Computed values

When Co3CuAl4 (space group P4/mmm) is calculated with r2SCAN meta-GGA, the lowest Γ-point phonon frequency excluding acoustic modes (imaginary reported as negative) is 122.8 cm^-1.